DFT results

Task: estimate the r²SCAN result for VMoO5 (Pnma).
Answer: energy of formation -2.28 eV/atom

Task: estimate the HSE result for monoclinic Sr<sub>3</sub>PtHf<sub>2</sub>O<sub>9</sub> (No. 14).
Answer: net moment 0.00 μB/atom

Task: estimate the r²SCAN result for monoclinic Sc<sub>2</sub>Hf<sub>4</sub>TiTaN<sub>10</sub> (No. 8).
Answer: volume 11.6 Å³/atom

Task: estimate the r2SCANh result for PbLa7GaAl7O24 (P1).
Answer: volume 11.0 Å³/atom

Task: estimate the r²SCAN result for the (101) surface of Sc4Ag2GaAl (P4/mmm).
Answer: surface energy 1.37 J/m2

Task: estimate the r2SCANh result for hexagonal Ge<sub>2</sub>MoN<sub>4</sub> (No. 187).
Answer: theoretical band gap 1.26 eV

Task: estimate the r2SCAN+rVV10 result for orthorhombic Cu<sub>2</sub>NS<sub>4</sub> (No. 29).
Answer: density 3.80 g/cm³, energy above competing phases 23 meV/atom, cohesive energy 3.79 eV/atom and states at Fermi level 0.47 per eV per atom

Task: estimate the r2SCAN+rVV10 result for cubic Pd<sub>4</sub>Be<sub>19</sub> (No. 215) (spin-paired calculation).
Answer: theoretical band gap 0.00 eV